Calculated properties

We ran r²SCAN on Pd3Ca2Ge (R-3m) and found that its median phonon energy weighted by contribution to the resistivity at 77 K is 13 meV.
We ran r²SCAN on FeAl6 (Cmcm) and found that its median phonon energy weighted by contribution to the resistivity at 77 K is 16 meV.
We ran r²SCAN on MoSi2-type CuHf2 and found that its median phonon energy weighted by contribution to the resistivity at 77 K is 11 meV.
When SnSrP (P4/nmm) is calculated with PBEsol + spin-orbit coupling, the median phonon energy weighted by contribution to the resistivity at 77 K is 8.7 meV.
When BaPtIn2 (Cmcm) is calculated with r²SCAN, the median phonon energy weighted by contribution to the resistivity at 77 K is 8.4 meV.
We ran PBEsol + spin-orbit coupling on Au2SrSi2 (I4/mmm) and found that its median phonon energy weighted by contribution to the resistivity at 77 K is 7.2 meV.
We ran r²SCAN on Sr3Ca2Al9 (R-3m) and found that its median phonon energy weighted by contribution to the resistivity at 77 K is 19 meV.
We ran r²SCAN on NiTiP (Pnma) and found that its median phonon energy weighted by contribution to the resistivity at 77 K is 20 meV.
We ran r²SCAN on Ru3TbB2 (P6/mmm) and found that its median phonon energy weighted by contribution to the resistivity at 77 K is 9.2 meV.
We ran r²SCAN on Y2AgAu3Al4 (P-4m2) and found that its median phonon energy weighted by contribution to the resistivity at 77 K is 10 meV.
We ran r²SCAN on InAg3Mg2La3 (Amm2) and found that its median phonon energy weighted by contribution to the resistivity at 77 K is 7.6 meV.
We ran r²SCAN on Nb5Al2C3 (R-3m) and found that its median phonon energy weighted by contribution to the resistivity at 77 K is 21 meV.
We ran r²SCAN on LaPdPb (P-62m) and found that its median phonon energy weighted by contribution to the resistivity at 77 K is 8.8 meV.
When Co3Ge7 (Im-3m) is calculated with r²SCAN, the median phonon energy weighted by contribution to the resistivity at 77 K is 16 meV.
We ran r²SCAN on CsCl-type InLa and found that its median phonon energy weighted by contribution to the resistivity at 77 K is 3.9 meV.
We ran r²SCAN on KC8 (Fddd) and found that its median phonon energy weighted by contribution to the resistivity at 77 K is 7.9 meV.
When TiAs (P63/mmc) is calculated with r²SCAN, the median phonon energy weighted by contribution to the resistivity at 77 K is 20 meV.
When IrV3Hf2 (R-3m) is calculated with PBEsol + spin-orbit coupling, the median phonon energy weighted by contribution to the resistivity at 77 K is 17 meV.
When Ga6Zr10N (P-31m) is calculated with r²SCAN, the median phonon energy weighted by contribution to the resistivity at 77 K is 10 meV.
When Ag9ZnIn2 (P4/mmm) is calculated with r²SCAN, the median phonon energy weighted by contribution to the resistivity at 77 K is 8.7 meV.
When LaRh2Sn2 (P4/nmm) is calculated with r²SCAN, the median phonon energy weighted by contribution to the resistivity at 77 K is 8.0 meV.
When ZnPdSc (Cmcm) is calculated with r²SCAN, the median phonon energy weighted by contribution to the resistivity at 77 K is 12 meV.
When ThRhSi3 (I4mm) is calculated with PBEsol + spin-orbit coupling, the median phonon energy weighted by contribution to the resistivity at 77 K is 15 meV.
We ran PBEsol + spin-orbit coupling on TiAu3Te4 (P-43m) and found that its median phonon energy weighted by contribution to the resistivity at 77 K is 5.5 meV.
When RhHf6Sb2 (P-62m) is calculated with r²SCAN, the median phonon energy weighted by contribution to the resistivity at 77 K is 10 meV.
We ran PBEsol + spin-orbit coupling on TaNb2Sn (P42/mmc) and found that its median phonon energy weighted by contribution to the resistivity at 77 K is 11 meV.
When AlB2-type NbB2 (P6/mmm) is calculated with r²SCAN, the median phonon energy weighted by contribution to the resistivity at 77 K is 21 meV.
We ran r²SCAN on NiPtSi2 (P21/m) and found that its median phonon energy weighted by contribution to the resistivity at 77 K is 14 meV.
When NiMgGe (Pnma) is calculated with r²SCAN, the median phonon energy weighted by contribution to the resistivity at 77 K is 12 meV.
When Pd5B2 (C2/c) is calculated with r²SCAN, the median phonon energy weighted by contribution to the resistivity at 77 K is 11 meV.
We ran r²SCAN on L11 PtCu (R-3m) and found that its median phonon energy weighted by contribution to the resistivity at 77 K is 14 meV.
We ran r²SCAN on Cu6Ca2P5 (I4/mmm) and found that its median phonon energy weighted by contribution to the resistivity at 77 K is 7.4 meV.